Computed values

| formula | system | method | remark | result |
|---|---|---|---|---|
| V_O in Ru(0001)/a-HfO2/Ru(0001) | 5.2 Å from the electrode's outer plane at interface 2, in the amorphous HfO2, at a site bonded to 3 Hf, 10.5×10¹³ per cm² | LAK | one site in one model | defect charge state with E_F aligned to the electrode Fermi level 2 e; electrons donated by the defect to the electrode (Bader) 0.84 |
| O vacancy in an O-enriched stack of monoclinic HfO2(010) between Mo(110) electrodes, 5.6 extra O per nm² | 7.3 Å from the electrode's outer plane at interface 2, in the monoclinic HfO2, at a site bonded to 3 Hf, 9.4×10¹³ per cm² | HSE | one site in one model; another charge is nearly as low | defect charge state with E_F aligned to the electrode Fermi level 0.00 e; electrons donated by the defect to the electrode (Bader) 0.00; shortest distance across the vacancy, Hf-Hf 3.30 angstrom |
| O vacancy in amorphous HfO2 stack with TaN(001) electrodes and 4.8 extra O per nm² | 7.9 Å from the electrode's outer plane at interface 1, in the amorphous HfO2, at a site bonded to 4 Hf, 8.0×10¹³ per cm² | HSE | one site in one model; only metastable here | defect charge state with E_F aligned to the electrode Fermi level 0.00 e; electrons donated by the defect to the electrode (Bader) 0.00; shortest distance across the vacancy, Hf-Hf 3.18 angstrom |
| substitutional Al at the Si site in an amorphous SiO2 stack between Ru(0001) electrodes with 1.1 extra O/nm² | 10.3 Å from the electrode's outer plane at interface 1, in the amorphous SiO2, at a site bonded to 4 O, 10.5×10¹³ per cm² | LAK | one site in one model | defect charge state with E_F aligned to the electrode Fermi level -1 e; electrons donated by the defect to the electrode (Bader) -0.54; q_B(Al), the net Bader charge 2.60 e |
| Al on Hf's site in a stack of monoclinic HfO2(010) between W(110) electrodes with 5.6 more O per nm² | 10.6 Å from the electrode's outer plane at interface 2, in the monoclinic HfO2, at a site bonded to 7 O, 9.4×10¹³ per cm² | r²SCAN | one site in one model | defect charge state with E_F aligned to the electrode Fermi level -1 e; electrons donated by the defect to the electrode (Bader) -0.37; q_B(Al), the net Bader charge 2.60 e; minimum bond length at the Al atom (Al–O bond) 1.85 angstrom |
| an O vacancy in a stack of monoclinic HfO2(010) between TiN(001) electrodes with 3.7 more O per nm² | 6.7 Å from the electrode's outer plane at interface 2, in the monoclinic HfO2, at a site bonded to 3 Hf, 9.4×10¹³ per cm² | r²SCAN | one site in one model | defect charge state with E_F aligned to the electrode Fermi level 2 e; electrons donated by the defect to the electrode (Bader) 1.08; shortest distance across the vacancy, Hf-Hf 3.68 angstrom |
| O vacancy in a stack of monoclinic HfO2(010) sandwiched between Pt(111) electrodes | 9.7 Å from the electrode's outer plane at interface 1, in the monoclinic HfO2, at a site bonded to 3 Hf, 9.4×10¹³ per cm² | r²SCAN | one site in one model | defect charge state with E_F aligned to the electrode Fermi level 2 e; electrons donated by the defect to the electrode (Bader) 0.80; shortest distance across the vacancy, Hf-Hf 3.63 angstrom |
| V_O in Pt(111)/a-Al2O3/Pt(111) | 7.5 Å from the electrode's outer plane at interface 1, in the amorphous Al2O3, at a site bonded to 3 Al, 9.9×10¹³ per cm² | r²SCAN | one site in one model; includes another atom's leaving its site; the charge is unsure | defect charge state with E_F aligned to the electrode Fermi level 2 e |
| substitutional Al at the Zr site in an amorphous ZrO2 stack between TiN(001) electrodes with 5.2 extra O/nm² | 8.4 Å from the electrode's outer plane at interface 1, in the amorphous ZrO2, at a site bonded to 6 O, 8.6×10¹³ per cm² | r²SCAN | one site in one model | defect charge state with E_F aligned to the electrode Fermi level -1 e; electrons donated by the defect to the electrode (Bader) -0.34; q_B(Al), the net Bader charge 2.58 e; minimum bond length at the Al atom (Al–O bond) 1.76 angstrom |